First-principles data

[PBEsol] BiNaTe2 (space group R3m): CBM effective mass = 0.13 mₑ
[PBEsol] B5N2PAs2 (space group Cm): wavenumber of the lowest-lying optical phonon at the Brillouin zone centre (negative if imaginary) = 153.3 cm^-1
[PBEsol] NbTiN2 (space group I41/amd): formation energy from the elements = -1.6 eV/atom
[r2SCAN+SOC] Cu2Ag2Li (space group Cmcm) (remark: doubtful: it includes the strain energy of another functional's geometry): formation energy from the elements = 0.0 eV/atom
[r2SCAN] BiInCd2O6 (space group R3): hole effective mass (harmonic mean over directions) = 2.108 mₑ
[MACE-MPA-0 (machine-learned potential)] BaLaCuO4 (space group I4mm), +3% biaxial strain in the (001) plane: wavenumber of the lowest-lying optical phonon at the Brillouin zone centre (negative if imaginary) = 66.73 cm^-1
[PBEsol] Cd2Au3 (space group I4/mmm), constrained to the Au3Ag2 lattice: DOS within ~0.2 eV of E_F = 0.287 states/eV per atom
[rSCAN] Co2AgTa (space group P4/mmm) (remark: doubtful): mean carrier speed at the Fermi energy = 2.780 10⁵ m/s
[HISS] Th3P4-type trihafnium tetranitride: wavenumber of the lowest-lying optical phonon at the Brillouin zone centre (negative if imaginary) = 96.89 cm^-1
[vdW-DF-cx] Pb2Tl2S3 (space group C2/m), +2% (001) biaxial strain: computed E_g = 0.4 eV
[r2SCAN] Ag2TiSc (space group Pmma): DOS within ~0.2 eV of E_F = 0.859 states/eV per atom, spin polarization P close to the Fermi level = 12.20 %, largest atomic spin magnetic moment = 0.977 μ_B
[PBEsol] B7N5P2 (space group I-4m2), at a pressure of 20 GPa (remark: without LO-TO splitting): highest Γ-point phonon frequency = 1179 cm^-1